Computed values

Formula & Symmetry & System & Theory & Remark & Result \\
\hline
α-quartz SiO₂ & - & P_Si–Sn_Si, total magnetic moment 1 μB for q = 0 and 0 μB for q = -1, metastable configuration at q = -1 & DD-r²SCAN & - & transition level above valence band (0/-1) 7.13 eV; transition level below conduction band (0/-1) 3.45 eV \\
ordered Hf₀.₅Zr₀.₅O₂ & Pc, no. 7 & Oᵢ, total magnetic moment 0 μB for q = +2 and 1 μB for q = +1, metastable configuration at q = +2 & DD-r²SCAN & one charge is never the lowest (negative U); the host itself traps this carrier about as well & transition level above valence band (+2/+1) 0.58 eV; transition level below conduction band (+2/+1) 5.75 eV \\
monoclinic ZrO₂ & - & Nb_Zr–Sr_Zr, ground-state configuration in each charge state & HSE & the pair may not be bound; not checked against measurements & transition level above valence band (-2/-3) 4.89 eV; pressure coefficient of the transition level's height above the valence band (-2/-3) 27 meV/GPa; pressure coefficient of the transition level's depth below the conduction band (-2/-3) -31 meV/GPa \\
monoclinic HfO2 & P21/c & C on O's site next to Sn on Hf's site, on the O site with 3 Hf neighbours at a mean 2.08 Å, net spin 1 μB at charge +3 and 0 μB at charge +2 & r²SCAN & it has rearranged away from the named sites; one charge is never the lowest (negative U); this method missed its lab check & transition level above valence band (+3/+2) 1.47 eV; transition level below conduction band (+3/+2) 3.11 eV \\